Relaxed structures from a DFT study of Ru on Ga's site in GaAl3P4 (P-43m)

They can include metastable forms and reference structures, such as a clean host or a free molecule. Learned potentials proposed many of the starting structures, and made any amorphous part.

A periodic cell (Al18Ga5P24Ru, charge -1, atomic moments summing to 1.3 μB), relaxed in r2SCAN:
48
Lattice="-5.4726 -5.4726 5.4726 -5.4726 5.4726 5.4726 -5.4726 0 -10.9453" pbc="T T T"
P -6.87 1.381 -6.843
Al -8.225 -2.784 -5.465
Ga -5.496 0.002 -5.494
Al -8.223 2.789 -5.491
P -9.569 -4.184 -4.096
P -6.856 -1.376 -4.114
P -9.583 1.399 -4.115
P -4.124 1.372 -4.13
Al -10.93 -2.781 -2.755
Al -13.644 -0.012 -2.766
Al -8.22 0.013 -2.758
Al -2.756 0.009 -2.767
Al -10.963 2.785 -2.756
Al -5.478 -2.734 -2.739
P -9.571 -1.372 -1.386
P -4.11 -1.364 -1.386
P -12.298 1.373 -1.387
P -6.845 1.367 -1.376
P -9.569 4.107 -1.367
Al -8.208 -2.732 -0.003
Ga -10.94 -0.001 -0.009
Ga -5.473 -0.002 0.003
Al -8.208 2.739 -0.003
P -12.304 -1.362 1.379
P -6.842 -1.375 1.38
P -1.379 -1.281 1.375
P -9.569 1.368 1.372
P -4.117 1.373 1.382
P -6.845 4.108 1.359
Al -5.484 -2.783 2.749
Al -10.938 -2.734 2.733
Al -5.454 2.786 2.749
Al -13.659 0.01 2.76
Al -8.194 0.011 2.751
Al -2.771 -0.013 2.76
P -6.848 -4.187 4.093
P -9.558 -1.378 4.105
P -4.121 -1.401 4.118
P -12.292 1.373 4.124
P -6.832 1.399 4.109
Ru -5.471 -5.471 5.47
Al -8.189 -2.784 5.459
Ga -10.918 0.001 5.483
Ga -5.471 -0.004 5.469
Al -8.191 2.788 5.486
P -6.82 -1.398 6.821
P -9.546 1.38 6.835
P -9.566 -1.281 9.564

A periodic cell (Al18Ga5P24Ru, charge +1), relaxed in r2SCAN:
48
Lattice="-5.4726 -5.4726 5.4726 -5.4726 5.4726 5.4726 -5.4726 0 -10.9453" pbc="T T T"
P -6.856 1.38 -6.832
Al -8.209 -2.727 -5.506
Ga -5.483 -0.007 -5.464
Al -8.218 2.739 -5.441
P -9.63 -4.145 -4.146
P -6.862 -1.382 -4.104
P -9.584 1.361 -4.104
P -4.108 1.367 -4.096
Al -10.983 -2.727 -2.73
Al -8.215 -0.007 -2.736
Al -2.755 -0.029 -2.743
Al -10.922 2.739 -2.738
Al -5.482 2.724 -2.729
P -6.859 -4.106 -1.381
P -9.576 -1.385 -1.379
P -4.128 -1.372 -1.374
P -12.318 1.379 -1.382
P -6.854 1.36 -1.364
P -9.585 4.107 -1.365
Al -8.219 -2.751 -0.002
Ga -10.946 -0.009 -0.012
Ga -5.488 -0.005 0.008
Ru -0.013 0.008 0.004
Al -8.218 2.731 -0.002
P -1.344 -1.325 1.329
P -12.31 -1.372 1.37
P -6.86 -1.384 1.374
P -9.582 1.36 1.361
P -4.12 1.382 1.383
P -6.853 4.11 1.359
Al -5.457 -2.728 2.725
Al -13.681 -0.031 2.739
Al -8.221 -0.008 2.732
Al -2.752 0.034 2.746
Al -10.957 2.723 2.724
Al -5.52 2.741 2.736
P -6.81 -4.145 4.146
P -9.575 -1.383 4.098
P -4.107 -1.367 4.094
P -6.854 1.36 4.103
P -4.158 4.152 4.148
Al -8.221 2.738 5.438
Al -8.227 -2.726 5.503
Ga -10.951 -0.008 5.456
Ga -5.481 0.003 5.471
P -9.583 1.378 6.831
P -6.86 -1.36 6.851
Al -8.216 0.036 8.199

A periodic cell (Al18Ga5P24Ru, charge +3, atomic moments summing to 1.3 μB), relaxed in r2SCAN with forces of up to 0.11 eV/Å left:
48
Lattice="-5.4726 -5.4726 5.4726 -5.4726 5.4726 5.4726 -5.4726 0 -10.9453" pbc="T T T"
P -6.781 -1.303 -9.632
Al -8.238 0.065 -8.175
P -6.844 1.382 -6.825
Al -8.165 -2.707 -5.523
Ga -5.474 -0.007 -5.452
Al -8.187 2.72 -5.409
P -9.624 -4.14 -4.155
P -6.841 -1.382 -4.095
P -9.575 1.353 -4.107
Al -2.773 -0.043 -2.769
Al -10.992 -2.709 -2.708
Al -8.193 -0.011 -2.73
Al -10.873 2.714 -2.714
Al -5.479 2.723 -2.737
P -6.838 -4.096 -1.384
P -9.551 -1.388 -1.383
P -4.115 -1.356 -1.36
P -12.3 1.377 -1.38
P -6.843 1.368 -1.367
P -9.577 4.125 -1.364
Al -8.208 -2.761 -0.003
Ga -10.91 -0.008 -0.017
Ga -5.501 -0.01 0.007
Al -8.204 2.725 -0.004
P -9.577 -4.098 1.375
P -12.294 -1.352 1.353
P -6.861 -1.387 1.375
P -9.568 1.37 1.359
P -4.12 1.378 1.377
P -6.837 4.13 1.353
Al -5.424 -2.709 2.702
Al -8.221 -0.011 2.722
Al -10.938 2.723 2.725
Al -5.543 2.718 2.705
Al -13.641 -0.044 2.758
P -9.573 -1.383 4.086
P -4.096 -1.371 4.096
P -6.84 1.354 4.1
P -6.793 -4.144 4.156
Ga -10.937 -0.006 5.44
Al -8.228 2.714 5.405
Ru -5.474 -5.456 5.476
Al -8.25 -2.707 5.518
Ga -5.47 0.004 5.467
P -6.848 -1.365 6.845
P -9.575 1.379 6.825
Al -8.176 0.067 8.168
P -9.644 -1.294 9.634

A periodic cell (Al18Ga5P24Ru, charge -3, atomic moments summing to 1.3 μB), relaxed in r2SCAN:
48
Lattice="-5.4726 -5.4726 5.4726 -5.4726 5.4726 5.4726 -5.4726 0 -10.9453" pbc="T T T"
P -6.84 1.367 -6.859
Ga -5.469 0.01 -5.496
Al -8.222 2.772 -5.533
Al -8.253 -2.78 -5.439
P -9.636 -4.167 -4.173
P -6.841 -1.358 -4.117
P -9.581 1.403 -4.118
Al -10.91 -2.783 -2.793
Al -8.225 0.019 -2.763
Al -10.995 2.77 -2.758
Al -5.474 -2.716 -2.736
Al -13.674 -0.031 -2.737
Al -2.694 0.062 -2.694
P -6.84 -4.094 -1.37
P -9.575 -1.365 -1.38
P -4.094 -1.362 -1.378
P -15.014 -1.331 -1.399
P -12.318 1.364 -1.364
P -6.848 1.377 -1.377
P -9.566 4.108 -1.388
Al -8.205 -2.715 -0.001
Ga -10.954 -0.003 -0.007
Ga -5.461 0.001 -0.001
Al -8.21 2.758 -0.002
P -9.575 -4.091 1.366
P -12.322 -1.361 1.372
P -6.834 -1.361 1.373
P -1.404 -1.34 1.397
P -9.569 1.374 1.372
P -4.098 1.367 1.359
P -6.851 4.109 1.381
Al -10.944 -2.716 2.73
Al -2.741 -0.033 2.729
Al -13.72 0.062 2.688
Al -5.5 -2.781 2.785
Al -8.188 0.019 2.756
Al -5.421 2.773 2.755
P -9.571 -1.361 4.107
P -4.11 -1.375 4.111
P -6.835 1.404 4.114
P -6.774 -4.166 4.162
Al -8.159 -2.781 5.429
Ga -10.944 0.005 5.487
Ga -5.471 -0.018 5.469
Al -8.197 2.771 5.526
Ru -5.478 5.346 5.475
P -6.83 -1.375 6.827
P -9.576 1.366 6.851

A periodic cell (Al18Ga5P24Ru, charge -2, atomic moments summing to 1.9 μB), relaxed in r2SCAN:
48
Lattice="-5.4726 -5.4726 5.4726 -5.4726 5.4726 5.4726 -5.4726 0 -10.9453" pbc="T T T"
P -6.838 1.365 -6.856
Ga -5.468 0.005 -5.496
Al -8.227 2.748 -5.517
Al -8.233 -2.751 -5.448
P -9.593 -4.114 -4.12
P -6.833 -1.358 -4.108
P -9.577 1.378 -4.107
P -12.298 4.113 -4.115
Al -10.921 -2.753 -2.763
Al -10.985 2.745 -2.752
Al -5.472 -2.726 -2.732
Al -8.215 0.008 -2.748
Al -2.71 0.038 -2.719
P -6.839 -4.1 -1.362
P -9.578 -1.358 -1.367
P -4.087 -1.372 -1.377
P -12.326 1.363 -1.36
P -6.841 1.374 -1.374
P -9.57 4.098 -1.385
Al -8.208 -2.724 -0.002
Ga -10.959 -0.001 0.002
Ga -5.454 0.002 -0.011
Al -8.209 2.748 -0.002
P -9.578 -4.099 1.358
P -12.327 -1.371 1.37
P -6.835 -1.355 1.358
P -9.575 1.373 1.37
P -4.089 1.364 1.355
P -6.845 4.099 1.377
Al -10.946 -2.726 2.726
Al -13.705 0.038 2.712
Al -8.2 0.008 2.742
Al -2.717 -0.035 2.713
Al -5.431 2.745 2.746
Al -5.492 -2.75 2.756
P -6.822 -4.112 4.111
P -9.581 -1.36 4.1
P -4.102 -1.37 4.102
P -6.839 1.379 4.102
P -4.115 4.113 4.108
Al -8.18 -2.751 5.441
Ga -10.946 0.003 5.487
Ga -5.472 -0.01 5.47
Al -8.189 2.748 5.512
Ru -5.472 5.468 5.468
P -6.839 -1.37 6.838
P -9.578 1.365 6.85
Al -8.226 -0.034 8.225

A periodic cell (Al18Ga5P24Ru, atomic moments summing to 0.6 μB), relaxed in r2SCAN:
48
Lattice="-5.4726 -5.4726 5.4726 -5.4726 5.4726 5.4726 -5.4726 0 -10.9453" pbc="T T T"
P -6.836 1.372 -6.841
Al -8.206 -2.75 -5.497
Ga -5.465 -0.008 -5.474
Al -8.188 2.758 -5.479
P -9.621 -4.17 -4.188
P -6.855 -1.374 -4.115
P -9.57 1.392 -4.121
Al -10.95 -2.761 -2.768
Al -13.637 0.023 -2.775
Al -8.213 0.009 -2.752
Al -10.935 2.774 -2.763
Al -2.74 -0.005 -2.714
P -6.849 -4.101 -1.386
P -9.566 -1.386 -1.395
P -4.127 -1.37 -1.371
P -14.999 -1.3 -1.383
P -12.292 1.386 -1.396
P -6.848 1.367 -1.368
P -9.563 4.114 -1.382
Al -8.208 -2.74 -0.003
Ga -10.928 0.003 -0.024
Ga -5.483 0.001 0.014
Al -8.206 2.745 -0.003
P -9.568 -4.102 1.378
P -12.286 -1.367 1.363
P -6.846 -1.386 1.387
P -1.415 -1.296 1.378
P -9.565 1.368 1.363
P -4.124 1.386 1.39
P -6.852 4.117 1.375
Al -10.938 -2.737 2.744
Al -13.675 -0.007 2.707
Al -8.2 0.008 2.745
Al -10.951 2.734 2.721
Al -5.467 -2.761 2.763
Al -2.777 0.023 2.769
Al -5.481 2.773 2.756
P -9.561 -1.374 4.107
P -4.114 -1.374 4.115
P -6.846 1.393 4.116
P -6.8 -4.168 4.185
Al -8.211 -2.748 5.49
Ga -10.949 -0.006 5.465
Ga -5.471 0.009 5.469
Al -8.225 2.759 5.476
Ru -5.471 5.39 5.468
P -6.827 -1.371 6.824
P -9.58 1.372 6.838

A periodic cell (Al18Ga5P24Ru, charge +2, atomic moments summing to 0.7 μB), relaxed in r2SCAN:
48
Lattice="-5.4726 -5.4726 5.4726 -5.4726 5.4726 5.4726 -5.4726 0 -10.9453" pbc="T T T"
P -6.856 1.374 -6.829
Al -8.184 -2.725 -5.52
Ga -5.482 -0.008 -5.456
Al -8.2 2.733 -5.423
P -9.644 -4.137 -4.152
P -6.862 -1.382 -4.103
P -9.579 1.358 -4.107
P -4.108 1.372 -4.095
P -12.264 4.135 -4.15
Al -10.993 -2.72 -2.713
Al -8.208 -0.008 -2.73
Al -2.776 -0.041 -2.75
Al -10.896 2.729 -2.726
Al -5.48 2.725 -2.73
P -6.856 -4.101 -1.382
P -9.572 -1.385 -1.381
P -4.14 -1.365 -1.365
P -12.305 1.371 -1.385
P -6.853 1.369 -1.368
P -9.581 4.119 -1.362
Al -8.218 -2.751 -0.002
Ga -10.93 -0.006 -0.01
Ga -5.507 -0.001 0.008
Ru -0.016 0.01 0.005
Al -8.219 2.731 -0.003
P -12.299 -1.365 1.364
P -6.861 -1.385 1.377
P -9.583 1.369 1.363
P -4.134 1.376 1.387
P -6.859 4.121 1.357
Al -5.445 -2.722 2.708
Al -13.662 -0.042 2.748
Al -8.229 -0.008 2.724
Al -10.958 2.726 2.724
Al -5.547 2.733 2.722
Al -2.767 0.045 2.754
P -9.574 -1.383 4.096
P -4.106 -1.377 4.096
P -6.858 1.356 4.105
P -6.793 -4.137 4.152
P -4.188 4.144 4.156
Ga -10.953 -0.011 5.45
Al -8.24 2.729 5.419
Al -8.252 -2.724 5.517
Ga -5.479 0.006 5.469
P -6.859 -1.369 6.847
P -9.584 1.369 6.829
Al -8.198 0.045 8.189

A periodic cell (Al36Ga11P48Ru, charge -1, atomic moments summing to 1.3 μB), relaxed in r2SCAN:
96
Lattice="5.4726 10.9453 5.4726 5.4726 5.4726 -10.9453 -5.4726 10.9453 -5.4726" pbc="T T T"
P 1.358 17.683 -15.049
Al -0.017 13.728 -13.7
P 1.376 15.047 -12.304
Al 2.737 13.674 -10.945
Ga 0.001 16.416 -10.945
Al 2.739 19.16 -10.949
P 4.108 9.544 -9.582
P 1.379 12.304 -9.574
P -1.365 15.039 -9.576
P 4.105 15.044 -9.579
P 1.374 17.791 -9.575
P 4.106 20.533 -9.582
Al 5.492 8.154 -8.23
Al 2.744 10.916 -8.217
Al 0.005 13.67 -8.207
Al 5.474 13.677 -8.207
Al 2.74 16.415 -8.211
Al 5.478 19.162 -8.213
Al 2.74 21.898 -8.21
P 6.839 9.571 -6.854
P 4.101 17.794 -6.85
P 4.105 23.273 -6.852
P 4.097 6.839 -6.836
P 1.37 9.566 -6.839
P -1.366 12.311 -6.848
P 4.098 12.307 -6.849
P 1.369 15.05 -6.843
P 6.835 15.051 -6.849
P 9.571 17.711 -6.841
P 1.368 20.523 -6.847
P 6.851 20.52 -6.843
Al 2.738 8.199 -5.466
Al -2.75 8.253 -5.492
Ga -0.001 10.943 -5.473
Ga 5.482 10.947 -5.475
Al -2.763 13.622 -5.45
Al 2.737 13.679 -5.475
Al 8.233 13.737 -5.452
Ga -0.004 16.416 -5.464
Ga 5.473 16.42 -5.476
Al 8.224 19.109 -5.497
Al 2.738 19.157 -5.473
Ga 5.478 21.894 -5.489
P 1.372 6.831 -4.092
P -1.358 9.573 -4.097
P 4.104 9.579 -4.104
P 1.37 12.318 -4.101
P 6.853 12.33 -4.107
P -1.383 15.04 -4.107
P 4.099 15.05 -4.105
P 9.585 15.138 -4.096
P 1.366 17.798 -4.097
P 6.835 17.789 -4.102
P 4.12 20.523 -4.122
Al 2.747 21.882 -2.754
Al 2.729 5.442 -2.728
Al 0.001 8.201 -2.735
Al 5.471 8.206 -2.736
Al -2.722 10.944 -2.722
Al 2.734 10.943 -2.733
Al -0.003 13.687 -2.733
Al 5.474 13.685 -2.735
Al -2.726 16.425 -2.727
Al 2.736 16.424 -2.734
Al 8.191 16.414 -2.726
Al 0.022 19.205 -2.718
Al 5.469 19.15 -2.742
P 1.363 4.07 -1.365
P -1.371 6.834 -1.371
P 4.097 6.834 -1.375
P 1.368 9.572 -1.368
P -1.36 12.32 -1.362
P 4.096 12.322 -1.374
P 6.826 15.049 -1.353
P 1.365 15.059 -1.366
P -1.369 17.821 -1.371
P 4.096 17.796 -1.368
P 1.38 20.597 -1.367
Ga 0 5.451 0
Al 2.739 8.204 0.001
Ga 0 10.95 0
Ga 5.469 10.947 0
Al 2.733 13.689 0.005
Al 8.203 13.677 -0.002
Ga 0.001 16.448 0.001
Ga 5.459 16.419 0.007
P 1.369 6.835 1.368
P 4.097 9.578 1.361
P 1.358 12.319 1.357
P 6.843 12.314 1.363
P 4.103 15.046 1.38
P 1.372 17.817 1.369
Al 2.725 10.954 2.724
Al 2.726 16.421 2.727
Al 5.447 13.632 2.753
Ru 5.471 10.94 5.463

A periodic cell (Al36Ga11P48Ru, charge +1), relaxed in r2SCAN:
96
Lattice="5.4726 10.9453 5.4726 5.4726 5.4726 -10.9453 -5.4726 10.9453 -5.4726" pbc="T T T"
Ru 0.005 16.407 -16.411
Al 0.03 13.687 -13.679
P 1.369 15.058 -12.306
Al 2.742 8.217 -10.91
Ga 0.002 10.956 -10.941
Al 2.742 13.689 -10.938
Ga -0.001 16.425 -10.936
Al 2.736 19.153 -10.944
P 4.105 9.598 -9.575
P 1.37 12.325 -9.574
P -1.371 15.057 -9.574
P 4.101 15.062 -9.573
P 1.37 17.794 -9.575
P 4.103 20.524 -9.576
Al 2.731 5.51 -8.207
Al -0.006 8.221 -8.201
Al 5.442 8.215 -8.212
Al -2.735 10.984 -8.214
Al 2.734 10.958 -8.203
Al 0.005 13.695 -8.209
Al 5.468 13.69 -8.215
Al 2.732 16.424 -8.204
Al 5.473 19.154 -8.208
Al 2.738 21.892 -8.212
P 6.842 9.565 -6.854
P 4.103 23.273 -6.855
P 4.102 6.85 -6.836
P 1.369 9.585 -6.843
P -1.364 12.324 -6.844
P 4.105 12.328 -6.845
P 1.37 15.056 -6.834
P 6.831 15.062 -6.841
P 4.097 17.799 -6.843
P 1.369 20.529 -6.842
P 6.853 20.509 -6.837
Al 2.744 2.749 -5.477
Ga 0.005 5.483 -5.47
Al 2.736 8.223 -5.468
Ga 5.471 10.949 -5.483
Ga 0.008 10.954 -5.473
Al -2.739 13.688 -5.502
Al 2.737 13.687 -5.468
Al 8.205 13.686 -5.506
Ga -0.01 16.422 -5.473
Ga 5.46 16.428 -5.472
Al 2.726 19.158 -5.473
Al -2.735 8.215 -5.442
P -4.155 12.271 -4.155
P 1.371 6.853 -4.102
P -1.36 9.586 -4.104
P 4.111 9.583 -4.103
P 1.371 12.322 -4.101
P 6.857 12.327 -4.111
P -1.382 15.039 -4.103
P 4.103 15.058 -4.103
P 9.617 15.098 -4.147
P 1.36 17.8 -4.088
P 6.832 17.799 -4.103
P 4.087 20.527 -4.097
Al 0.035 2.744 -2.73
Al -2.729 5.471 -2.729
Al 2.741 5.486 -2.738
Al 0.006 8.216 -2.73
Al 5.476 8.214 -2.735
Al -2.733 10.926 -2.733
Al 2.741 10.951 -2.741
Al 0 13.681 -2.736
Al 5.471 13.685 -2.746
Al 2.732 16.419 -2.734
Al -0.034 19.16 -2.74
P 1.37 4.124 -1.368
P -1.372 6.854 -1.372
P 4.101 6.855 -1.368
P 1.372 9.589 -1.372
P -1.379 12.322 -1.378
P 4.102 12.325 -1.375
P 1.369 15.051 -1.369
P 6.847 15.053 -1.385
P -1.374 17.781 -1.374
P 4.089 17.801 -1.369
P 1.324 20.573 -1.326
Ga 0.001 5.493 0.001
Al 2.729 8.216 -0.005
Ga 0 10.947 0.001
Ga 5.473 10.955 -0.011
Al 2.736 13.681 0
Ga -0.002 16.412 -0.001
P 1.372 6.852 1.373
P 4.103 9.588 1.357
P 1.38 12.319 1.381
P 6.842 12.326 1.359
P 4.108 15.036 1.38
P 1.37 17.779 1.371
Al 2.728 5.467 2.729
Al 2.738 10.925 2.738
P 4.164 12.263 4.165

A periodic cell (Al36Ga11P48Ru, charge -2, atomic moments summing to 1.9 μB), relaxed in r2SCAN:
96
Lattice="5.4726 10.9453 5.4726 5.4726 5.4726 -10.9453 -5.4726 10.9453 -5.4726" pbc="T T T"
P 1.366 15.047 -12.329
Al 2.725 13.684 -10.958
Ga -0.003 16.413 -10.961
Al 2.737 19.155 -10.953
P 4.104 9.563 -9.58
P 1.372 12.311 -9.578
P -1.369 15.044 -9.579
P 4.108 15.038 -9.583
P 1.371 17.785 -9.577
P 4.107 20.519 -9.578
Al 5.504 8.177 -8.236
Al 2.741 10.928 -8.22
Al -0.008 13.665 -8.208
Al 5.485 13.684 -8.198
Al 2.743 16.409 -8.215
Al 0 19.152 -8.209
Al 5.484 19.152 -8.208
Al 2.74 21.89 -8.206
Al 5.435 24.646 -8.236
P 4.098 6.839 -6.856
P 1.368 15.045 -6.85
P 1.368 9.571 -6.843
P 6.835 9.579 -6.841
P -1.382 12.312 -6.847
P 4.098 12.311 -6.846
P 6.857 15.043 -6.839
P 4.105 17.782 -6.846
P 1.371 20.518 -6.841
P 6.842 20.522 -6.838
P 4.1 23.257 -6.835
Al 2.738 8.192 -5.481
Ga -0.015 10.94 -5.476
Ga 5.476 10.944 -5.467
Al 2.737 13.679 -5.473
Ga 0.006 16.417 -5.47
Ga 5.491 16.413 -5.472
Al 8.234 19.122 -5.505
Al 2.748 19.154 -5.467
Ga 5.47 21.883 -5.481
Al -2.763 13.649 -5.442
Al 8.236 13.699 -5.434
P 1.367 6.838 -4.101
P -1.383 9.574 -4.108
P 4.095 9.572 -4.106
P -4.121 12.293 -4.121
P 1.369 12.311 -4.103
P 6.834 12.309 -4.096
P 4.105 15.045 -4.104
P -1.367 15.051 -4.112
P 9.594 15.063 -4.121
P 1.378 17.781 -4.112
P 6.855 17.782 -4.101
P 4.118 20.521 -4.107
Al -2.765 10.975 -2.765
Al 8.232 16.374 -2.762
Al 2.726 5.455 -2.733
Al -0.012 8.211 -2.747
Al 2.731 10.937 -2.73
Al -0.007 13.682 -2.737
Al 5.48 13.681 -2.726
Al -2.725 16.416 -2.727
Al 2.74 16.417 -2.733
Al 5.477 19.139 -2.748
Al 0.039 19.172 -2.71
Al 2.712 21.847 -2.713
P 1.366 4.091 -1.37
P -1.375 6.839 -1.376
P 4.1 6.839 -1.376
P 1.364 9.566 -1.365
P -1.37 12.312 -1.371
P 4.101 12.31 -1.37
P 1.369 15.045 -1.367
P 6.84 15.048 -1.355
P -1.371 17.798 -1.372
P 4.11 17.784 -1.373
P 1.352 20.536 -1.352
Ga -0.001 5.46 -0.002
Al 2.748 8.212 0.012
Ga 5.473 10.94 0.017
Ga 0.001 10.957 0.001
Al 2.738 13.68 0.01
Al 8.198 13.666 0.005
Ga 0.002 16.434 0
Ga 5.465 16.41 -0.004
Al 2.71 19.174 -0.038
P 1.372 6.839 1.371
P 4.107 9.571 1.383
P 1.371 12.308 1.37
P 6.844 12.308 1.382
P 4.108 15.05 1.369
P 1.372 17.798 1.371
Al 2.726 16.41 2.725
Al 2.768 10.974 2.767
Al 5.44 13.649 2.761
P 4.123 12.294 4.122
Ru 5.472 10.943 5.472

A periodic cell (Al36Ga11P48Ru, atomic moments summing to 0.6 μB), relaxed in r2SCAN:
96
Lattice="5.4726 10.9453 5.4726 5.4726 5.4726 -10.9453 -5.4726 10.9453 -5.4726" pbc="T T T"
Al 2.737 10.941 -13.676
Al 0.017 13.698 -13.686
P 1.379 15.047 -12.302
P 4.098 23.263 -12.316
Ga -0.013 10.961 -10.94
Al 2.741 13.677 -10.937
Ga 0.002 16.417 -10.943
Al 2.734 19.151 -10.945
Ga 5.472 21.897 -10.942
P 4.105 9.566 -9.586
P 1.373 12.314 -9.567
P -1.366 15.048 -9.574
P 4.104 15.051 -9.574
P 1.37 17.786 -9.571
P 6.823 17.799 -9.586
P 4.096 20.529 -9.579
P 6.848 23.258 -9.568
Al 2.755 5.486 -8.235
Al -0.004 8.214 -8.205
Al 5.471 8.18 -8.231
Al 2.742 10.933 -8.212
Al 8.205 10.943 -8.211
Al -2.756 10.957 -8.183
Al 0.005 13.685 -8.203
Al 5.472 13.683 -8.208
Al 2.738 16.417 -8.204
Al 8.184 16.427 -8.228
Al 0.003 19.156 -8.206
Al 5.462 19.159 -8.209
Al 2.736 21.898 -8.209
P 6.84 9.561 -6.857
P 9.544 17.779 -6.866
P 4.103 6.843 -6.842
P 1.371 9.577 -6.839
P -1.364 12.318 -6.841
P 4.1 12.316 -6.847
P 1.37 15.055 -6.831
P 6.837 15.057 -6.847
P 4.094 17.797 -6.837
P 1.368 20.529 -6.841
P 6.826 20.529 -6.838
P 4.098 23.279 -6.849
Al 2.734 2.741 -5.47
Ga 0.008 5.476 -5.483
Al 2.741 8.211 -5.47
Ga 0.003 10.945 -5.468
Ga 5.478 10.948 -5.481
Al -2.752 13.653 -5.472
Al 2.74 13.683 -5.468
Al 8.231 13.715 -5.483
Ga -0.011 16.422 -5.464
Ga 5.472 16.425 -5.475
Al 2.727 19.161 -5.464
Al 8.197 19.157 -5.484
Al -2.732 8.219 -5.45
P 9.667 15.111 -4.157
P 1.377 6.838 -4.102
P -1.352 9.573 -4.092
P 4.111 9.581 -4.103
P -4.118 12.216 -4.122
P 1.374 12.316 -4.102
P 6.86 12.333 -4.115
P -1.383 15.035 -4.1
P 4.103 15.059 -4.104
P 1.358 17.804 -4.083
P 6.837 17.799 -4.106
P 4.084 20.531 -4.087
Al 2.735 5.462 -2.731
Al 0.016 8.206 -2.73
Al -2.717 10.929 -2.721
Al 2.74 10.945 -2.734
Al 0.001 13.678 -2.734
Al 5.476 13.686 -2.743
Al 2.735 16.424 -2.732
Al -0.009 19.185 -2.706
P 1.366 4.093 -1.366
P -1.366 6.845 -1.371
P 4.098 6.845 -1.371
P 1.375 9.579 -1.363
P -1.369 12.321 -1.367
P 4.103 12.324 -1.375
P 1.366 15.056 -1.37
P 6.859 15.053 -1.39
P 4.097 17.798 -1.366
P 1.33 20.572 -1.269
Ru -0.025 0.063 -0.033
Ga 0.002 5.47 -0.001
Al 2.742 8.214 0.007
Ga -0.004 10.949 -0.003
Ga 5.469 10.951 0
Al 2.731 13.683 -0.002
P 1.369 6.846 1.369
P 4.101 9.588 1.374
P 6.839 12.317 1.371
P 4.104 15.051 1.363
Al 5.466 13.68 2.732

A periodic cell (Al18Ga5P24Ru, atomic moments summing to 0.6 μB), relaxed in r2SCAN with forces of up to 0.11 eV/Å left:
48
Lattice="-5.4726 -5.4726 5.4726 -5.4726 5.4726 5.4726 -5.4726 0 -10.9453" pbc="T T T"
Ru -5.482 -0.023 -10.886
P -6.837 1.383 -6.859
P -9.578 -1.368 -6.837
Al -8.171 -2.717 -5.501
Ga -5.452 0.019 -5.484
Al -8.204 2.759 -5.488
P -9.553 -4.127 -4.196
P -12.309 -1.371 -4.103
P -6.823 -1.347 -4.122
P -9.568 1.383 -4.12
Al -10.93 -2.754 -2.776
Al -8.204 0.008 -2.755
Al -10.945 2.768 -2.782
Al -13.661 0.009 -2.737
Al -2.737 -0.007 -2.71
Al -5.463 2.722 -2.735
P -9.554 -1.39 -1.398
P -4.126 -1.365 -1.359
P -12.288 1.385 -1.396
P -6.852 1.372 -1.364
P -9.573 4.12 -1.399
P -15.068 -1.272 -1.319
Al -8.186 -2.737 -0.005
Ga -10.935 -0.014 -0.032
Ga -5.485 0.009 0.022
Al -8.225 2.743 -0.01
P -1.435 -1.342 1.336
P -9.547 -4.097 1.371
P -12.291 -1.38 1.361
P -6.835 -1.384 1.398
P -9.576 1.358 1.356
P -4.134 1.402 1.404
P -6.869 4.105 1.369
Al -13.668 -0.003 2.7
Al -8.208 -0.001 2.742
Al -2.767 0.018 2.742
Al -10.948 2.738 2.722
Al -5.461 -2.769 2.771
Al -5.499 2.785 2.778
P -9.565 -1.388 4.105
P -12.313 1.359 4.086
P -6.853 1.376 4.114
P -6.796 -4.179 4.182
Al -8.208 -2.753 5.495
Ga -10.951 -0.021 5.472
Ga -5.473 0.001 5.471
Al -8.247 2.724 5.474
P -9.587 1.347 6.851

A periodic cell (Al18Ga5P24Ru, charge +2, net moment 1 μB), relaxed in HSE06:
48
Lattice="-5.4726 -5.4726 5.4726 -5.4726 5.4726 5.4726 -5.4726 0 -10.9453" pbc="T T T"
P -6.86 1.378 -6.822
Al -8.192 -2.729 -5.526
Ga -5.483 -0.002 -5.445
Al -8.206 2.74 -5.417
P -9.66 -4.145 -4.175
P -6.867 -1.391 -4.107
P -9.58 1.357 -4.107
P -4.097 1.371 -4.082
Al -10.998 -2.729 -2.721
Al -8.21 -0.012 -2.734
Al -2.76 -0.046 -2.743
Al -10.892 2.739 -2.734
Al -5.482 2.725 -2.728
P -6.87 -4.104 -1.397
P -9.574 -1.396 -1.389
P -4.137 -1.364 -1.367
P -12.301 1.378 -1.391
P -6.857 1.365 -1.368
P -9.587 4.12 -1.355
Al -8.217 -2.754 -0.002
Ga -10.923 -0.004 -0.016
Ga -5.51 -0.005 0.011
Ru -0.017 0.008 0.008
Al -8.219 2.732 -0.002
P -12.296 -1.361 1.361
P -6.86 -1.394 1.386
P -9.579 1.367 1.367
P -4.139 1.381 1.39
P -6.851 4.121 1.35
Al -5.44 -2.73 2.717
Al -13.678 -0.048 2.737
Al -8.228 -0.013 2.731
Al -2.756 0.054 2.745
Al -10.957 2.725 2.723
Al -5.547 2.744 2.731
P -9.571 -1.393 4.102
P -4.099 -1.368 4.087
P -6.857 1.358 4.103
P -6.777 -4.147 4.173
P -4.2 4.154 4.179
Ga -10.954 -0.003 5.439
Al -8.233 2.735 5.416
Al -8.244 -2.73 5.523
Ga -5.482 0.005 5.469
P -9.581 1.373 6.825
P -6.78 4.144 6.776
P -6.866 -1.363 6.855
Al -8.208 0.051 8.198
